First-principles data

| Formula | Space group | Theory | HSE06 hole complexity factor | Minimum effective mass of holes over all directions at the HSE06 level [m_0] | HSE06 hole effective mass along the heaviest direction [m_0] | HSE06 minimum direct VB1–VB2 splitting near the VBM [eV] | Assured p-type complexity factor at the HSE06 level | Assured hole density-of-states effective mass (HSE06) [m_0] |
|---|---|---|---|---|---|---|---|---|
| ordered AlSb0.25As0.75 | P-43m | HSE06 hybrid DFT | 2.0 | 0.49 | 0.49 | 0.00 | 2.0 | 0.78 |
| defect chalcopyrite ZnAl2Te4 | - | HSE06 hybrid DFT | 1.4 | 0.65 | 0.68 | 0.02 | 1.4 | 0.83 |
| MgGa2SiN4 | I-42m | HSE06 hybrid DFT | 1.9 | 0.78 | 1.54 | 0.06 | 1.8 | 1.71 |
| ZnHfN2 | P3m1 | HSE06 hybrid DFT | 1.1 | 0.45 | 1.69 | 0.09 | 1.1 | 0.62 |
| Ag2ZnSnSeS3 | Cm | HSE06 hybrid DFT | 2.4 | 0.30 | 9.86 | 0.06 | 2.4 | 1.20 |
| zinc-blende InP | - | HSE06 hybrid DFT | 2.1 | 0.55 | 0.55 | 0.00 | 2.1 | 0.89 |
| Ag2CdSnSe2S2 | C2 | HSE06 hybrid DFT | 1.0 | 0.78 | 0.88 | 0.05 | 1.0 | 0.84 |
| Cu2CdGeSe2S2 | C2 | HSE06 hybrid DFT | 1.3 | 0.42 | 1.34 | 0.05 | 1.3 | 0.79 |
| ZnBe2Te3 | Imm2 | HSE06 hybrid DFT | 1.1 | 0.28 | 0.68 | 0.02 | 1.1 | 0.43 |
| Ag2MgSiSe4 | I-42m | HSE06 hybrid DFT | 2.6 | 0.77 | 3.14 | 0.10 | 0.7 | 0.86 |
| MgCdSn2As4 | I-4 | HSE06 hybrid DFT | 1.0 | 0.38 | 0.50 | 0.05 | 1.0 | 0.45 |
| zinc-blende AlAs | F-43m | HSE06 hybrid DFT | 2.1 | 0.56 | 0.56 | 0.00 | 2.1 | 0.92 |
| Zn2Si2AsP3 | C2 | HSE06 hybrid DFT | 1.1 | 0.27 | 0.78 | 0.06 | 1.1 | 0.46 |
| CdBe4Te5 | I-4m2 | HSE06 hybrid DFT | 0.8 | 0.41 | 0.58 | 0.09 | 0.8 | 0.39 |
| ordered Cd0.8Zn0.2S | R3m | HSE06 hybrid DFT | 1.1 | 0.84 | 3.62 | 0.04 | 1.1 | 1.21 |
| BaCdP | C2/m | HSE06 hybrid DFT | 2.0 | 0.92 | 2.75 | 0.77 | 2.0 | 2.23 |
| CaZn2As2 | P-3m1 | HSE06 hybrid DFT | 0.9 | 0.28 | 0.51 | 0.05 | 0.9 | 0.31 |
| AgMgGaSe3 | Cm | HSE06 hybrid DFT | 3.9 | 0.30 | 10.75 | 0.58 | 3.4 | 1.73 |
| defect chalcopyrite CdAl2Te4 | I-4 | HSE06 hybrid DFT | 0.8 | 0.63 | 0.76 | 0.07 | 0.8 | 0.57 |
| chalcopyrite BeGeP2 | - | HSE06 hybrid DFT | 1.7 | 0.42 | 0.47 | 0.03 | 1.7 | 0.61 |
| Pb2S5 | P1 | HSE06 hybrid DFT | 1.8 | 0.34 | 4.49 | 0.70 | 1.8 | 0.83 |
| sulvanite-type Cu3VSe4 | - | HSE06 hybrid DFT | 2.1 | 0.70 | 0.70 | 0.00 | 2.1 | 1.14 |
| Ag3PSe4 | Pmn2_1 | HSE06 hybrid DFT | 3.1 | 0.58 | 4.95 | 0.00 | 3.1 | 2.30 |
| AgZn2AlS4 | I-42m | HSE06 hybrid DFT | 1.3 | 1.30 | 1.58 | 0.05 | 1.2 | 1.47 |
| Ag2InGaTe2Se2 | C2 | HSE06 hybrid DFT | 0.9 | 0.52 | 0.75 | 0.05 | 0.9 | 0.55 |
| B6P | R-3m | HSE06 hybrid DFT | 1.2 | 0.33 | 0.88 | 0.70 | 1.2 | 0.63 |